## orthorhombic Sn2CuPd5 (space group Pbam), neutral Pd monovacancy (site 3 of 3), 32-atom supercell, elemental reference states
vdW-DF3-opt1 results
remark: doubtful: it includes the strain energy of another functional's geometry
formation energy E_f: 1.44 eV

## Cs3VO2S2 (space group Imm2), (100) surface, 13.0 Å film
HISS results
conduction band minimum below the vacuum level: 1.51 eV

## tetragonal BiIn9Mg2 (space group P4/mmm), substitutional Cd impurity at the Mg site, substitution level 1/4
PBEsol results
substitution energy E_sub: 0.32 eV

## BiAu4Pd4, (100)-cut slab, slab thickness of about 9 Å, surface indexed in the ordered cell
HISS results
calculated band gap: 0.00 eV

## monoclinic NiCoFeB3 (space group Cm), neutral Ni monovacancy (site 2 of 2), 36-atom supercell, elemental reference states
PBEsol results
formation energy E_f: 2.01 eV

## tetragonal Ni3Pd (space group P4/mmm)
mBEEF results
electronic DOS in a window of about ±0.2 eV centered on the Fermi energy: 1.197 states/eV per atom
average Fermi velocity: 2.972 10⁵ m/s
spin polarization ratio near the Fermi energy: -72.67 %
highest spin moment of any atom: 0.819 μB

## monoclinic HgCdSSe (space group Pm), substitutional Mg impurity at the Cd site (site 1 of 2), substitution level 1/8
PBEsol results
substitution energy E_sub: -1.39 eV

## tetragonal Co2LaAs2(101) surface (space group I4/mmm), film 7.5 angstroms in thickness
optB86b-vdW results
net magnetization: 0.00 μB per atom

## tetragonal Al2AuPtLa(100) surface (space group P4/nmm), film 6.6 angstroms in thickness
r2SCAN results
surface formation energy: 1.28 J/m^2

## Ni3Fe7, (100)-cut slab, t_film ≈ 13 Å, surface ∥ parent {110}_cubic, outermost Fe → Co
BLYP results
net magnetization: 1.88 μB per atom

## Ca2Pt2Ge (space group Fdd2), neutral Ge vacancy, 30-atom cell, from the pure elements
PET-OMAD-S (machine-learned potential) results
formation energy E_f: 2.27 eV

## orthorhombic V2O5(100) surface (space group Pmmn), film 8.8 angstroms in thickness
HISS results
remark: doubtful: it includes the strain energy of another functional's geometry
surface formation energy: 0.80 J/m^2

## L12 Au3Pt
EAM (force field) results
Debye temperature (elastic): 96.18 K

## monoclinic Tl2LaP2S7 (space group C2/m), neutral Cu interstitial defect, 24 atoms/cell
HSE06 results
calculated largest gap near EF: 2.530 eV
calculated occupied-unoccupied gap: 0.000 eV

## trigonal Hf6N2O (space group P-31m)
r2SCAN results
a-axis lattice constant: 5.576 angstrom
lattice parameter c: 5.108 angstrom

## CaMnRuSi2 (space group I-4m2), (100) surface, 4.0 Å film
r2SCAN results
mean nearest-neighbour distance: 2.515 angstrom
geometric slab thickness excluding atomic radii: 3.276 angstrom
minimum atomic pair distance r_min: 2.331 angstrom